DFT results

fcc Ni (111) on hexagonal AuSn (0001) by r2SCAN+rVV10 -> shortest nearest-neighbour distance across the interface 2.53 Å, interfacial contact potential 0.145 eV